formula  symmetry  theory  remark  total energy minus that of the Cm configuration in which 71% of pairs are unlike [meV/atom]
CuZnGaSe₃  Cc, monoclinic  B3LYP  doubtful: it includes the strain energy of another functional's geometry  -1.669
BeCuGaSe₃  Cc, monoclinic  TM  doubtful: it includes the strain energy of another functional's geometry  -1.218
AgCdInSe₃  Cc, monoclinic  r2SCAN  -  -0.401